crystal & symmetry & system & theory & remark & result & experiment \\
\hline
BaAl2Sn3 & P6/mmm, hexagonal & - & r2SCAN+SOC & doubtful & DOS within ~0.2 eV of E_F 0.451 states/eV per atom & - \\
ordered Nb0.5Ta0.5C & R-3m, rhombohedral & - & rev-vdW-DF2 & - & DOS within ~0.2 eV of E_F 0.338 states/eV per atom; avg. Fermi velocity v_F 7.291 10⁵ m/s & - \\
SrPtGe2 & R-3m, rhombohedral & - & HSE & - & DOS within ~0.2 eV of E_F 0.257 states/eV per atom; avg. Fermi velocity v_F 8.482 10⁵ m/s & - \\
Co5Si & Cmmm, orthorhombic & - & PBEsol+SOC & - & DOS within ~0.2 eV of E_F 1.210 states/eV per atom; max. atomic spin moment m_s 1.266 Bohr magnetons; maximum on-site orbital magnetic moment (absolute value) 0.048 Bohr magnetons & - \\
Ni6Ge2Si & P-62m, hexagonal & +2% isotropic strain within the (0001) plane & DFT-LDA & - & DOS within ~0.2 eV of E_F 0.392 states/eV per atom & - \\
CGeSi & C2/m, monoclinic & - & vdW-DF-cx & - & DOS within ~0.2 eV of E_F 0.062 states/eV per atom & - \\
NbPd2 & Immm, orthorhombic & - & HISS & - & DOS within ~0.2 eV of E_F 0.467 states/eV per atom; avg. Fermi velocity v_F 6.998 10⁵ m/s & - \\
LaCoP & I41md & - & WC & - & DOS within ~0.2 eV of E_F 1.021 states/eV per atom & - \\
Ti2Os & P-3m1, trigonal & - & GGA-PBEsol & - & DOS within ~0.2 eV of E_F 0.963 states/eV per atom; spin polarisation of the electronic states near the Fermi level -0.08 %; G_VRH 76.97 GPa; Young's modulus E in the Hill approximation 205.0 GPa; elastic constant C11 304.7 GPa; elastic constant C12 159.5 GPa & - \\
WHfVO6 & P312, trigonal & - & PBEsol+SOC & not the ground state & DOS within ~0.2 eV of E_F 0.257 states/eV per atom; max. atomic spin moment m_s 1.944 Bohr magnetons; maximum on-site orbital magnetic moment (absolute value) 0.114 Bohr magnetons & - \\
Cu2HgPbS4 & I-42m, tetragonal & P = 3 GPa & v2-sregTM & - & DOS within ~0.2 eV of E_F 0.215 states/eV per atom & - \\
HfAsP & P4/nmm, tetragonal & - & GGA-PBEsol & - & DOS within ~0.2 eV of E_F 0.349 states/eV per atom; G_VRH 58.37 GPa; Young's modulus E in the Hill approximation 152.6 GPa; elastic constant C11 200.3 GPa; elastic constant C12 101.6 GPa; elastic constant C13 79.35 GPa & - \\
Gd3ScS & Pm-3m, cubic & - & PBEsol+SOC & - & DOS within ~0.2 eV of E_F 1.758 states/eV per atom; max. atomic spin moment m_s 6.849 Bohr magnetons; maximum on-site orbital magnetic moment (absolute value) 0.063 Bohr magnetons & - \\
Sc2InN & P63/mmc & - & AM05 & - & DOS within ~0.2 eV of E_F 0.552 states/eV per atom & - \\
ZrNi2Al & Fm-3m, cubic & - & optB88-vdW & - & DOS within ~0.2 eV of E_F 0.811 states/eV per atom; avg. Fermi velocity v_F 3.404 10⁵ m/s & - \\
MgZr2Sn & P4/mmm, tetragonal & - & WC & - & DOS within ~0.2 eV of E_F 0.800 states/eV per atom; avg. Fermi velocity v_F 4.178 10⁵ m/s & - \\
MgTaCu2 & Pmmm, orthorhombic & - & HSE & - & DOS within ~0.2 eV of E_F 0.469 states/eV per atom; avg. Fermi velocity v_F 6.809 10⁵ m/s; G_VRH 48.03 GPa; Young's modulus E in the Hill approximation 125.9 GPa; isotropic Poisson ratio (VRH) 0.310; aggregate compressional wave velocity V_P 4.380 km s⁻¹ & - \\
Ti2V2GeSi & P4mm & - & GGA-PBEsol & - & DOS within ~0.2 eV of E_F 0.558 states/eV per atom; elastic constant C11 188.8 GPa; elastic constant C12 205.6 GPa; elastic constant C13 92.61 GPa; elastic constant C33 352.4 GPa; elastic constant C44 95.98 GPa & - \\
TiCuZnGa & Pmmm, orthorhombic & cell parameters taken from TiAuZnGa & r²SCAN & - & DOS within ~0.2 eV of E_F 0.720 states/eV per atom; avg. Fermi velocity v_F 3.723 10⁵ m/s; free-carrier plasma energy averaged over all directions 4.609 eV; ρ × λ (directional average) 10.35 10⁻¹⁶ Ω m² & - \\
FeNi4 & Immm, orthorhombic & -1.5% isotropic strain within the (100) plane & WC & - & DOS within ~0.2 eV of E_F 1.181 states/eV per atom; spin polarisation of the electronic states near the Fermi level -72.65 %; max. atomic spin moment m_s 2.655 Bohr magnetons & - \\
L12 MnPt3 & Pm-3m, cubic & - & HSE & - & DOS within ~0.2 eV of E_F 0.454 states/eV per atom; spin polarisation of the electronic states near the Fermi level 18.18 %; max. atomic spin moment m_s 4.264 Bohr magnetons & ordered moment 3.6 μB (Cu3Au type, for Mn, 77 K, neutron diffraction and magnetization) \\
ZrSe2 & R-3m, rhombohedral & cell parameters taken from ZrS2 & EV93 & - & DOS within ~0.2 eV of E_F 0.080 states/eV per atom & - \\
TiZnNi6 & Cmmm, orthorhombic & - & r2SCAN+rVV10 & - & DOS within ~0.2 eV of E_F 1.212 states/eV per atom & - \\
Ru2B3 & P63/mmc, hexagonal & - & r²SCAN & - & DOS within ~0.2 eV of E_F 0.177 states/eV per atom & - \\